First-principles data

Calculations on HfO2:Ba (3.12 cat%) in the monoclinic P21/c phase with compensating V_O on 1.56% of sites (epitaxially strained to the (001) plane of the polar phase at -1% biaxial strain, in its own lowest-energy orientation, single Hf31BaO63 SQS) with r²SCAN (remark: not checked against measurements) yield an energy above the polar Pca2_1 film of -36.1 meV per formula unit.
With ωB97M-V//r2SCAN+rVV10, we obtain for BuPO3H2 adsorbed on hydroxylated monoclinic ZrO2(-111), with 4.5 bridging OH per nm² (coverage 0.75 per nm², reacted: split into C4H10PO3 (on Zr) and H (on O), 1 O-H bond opened) (remark: not checked against measurements; other products may be lower) an adsorption energy of the reacted state relative to the gas-phase molecule (negative if exothermic) of -2.97 eV.